HSEsol run on Hg1 S2 Zn1 (010) [Pmc21, #26], 20.7 Å thick film finished: calculated minimum direct band gap = 1.749 eV
r2SCAN meta-GGA run on Mg2SSe [I-42d], (110) surface, 10.2 Å film finished: calculated minimum direct band gap = 3.535 eV
HSE06 hybrid DFT run on Ba1 O3 Sn2 [C2/c, #15] finished: calculated minimum direct band gap = 2.285 eV
PBEsol+SOC run on Hg2ZnS3 [Cmc21], (100) surface, 12.1 Å film finished: calculated minimum direct band gap = 0.969 eV
r2SCAN meta-GGA run on Ca1 Si1 Zn1 (11-20) [P63/mmc, #194], 4.2 Å thick film finished: calculated minimum direct band gap = 0.365 eV
r2SCAN meta-GGA run on Sr2La2O5 [Cmce], (001) surface, 10.2 Å film finished: calculated minimum direct band gap = 3.036 eV
r2SCAN+D3(BJ) run on I2 La2 Pb1 [P-3m1, #164] finished: calculated minimum direct band gap = 0.606 eV
MS-PBEl run on BaSrCdAs2 [Cmc21] finished: calculated minimum direct band gap = 0.854 eV